PbBrF (space group Pnma) was studied in r2SCAN+rVV10, where its calculated density equals 7.41 g cm⁻³, its energy above the convex hull of competing phases equals 22 meV atom⁻¹ and its atomization energy per atom equals 3.68 eV per atom.

LaCuGeTe3 (space group Cmcm) was studied in r2SCAN+rVV10 (remark: without LO-TO splitting), where its highest Γ-point phonon frequency equals 159 1/cm.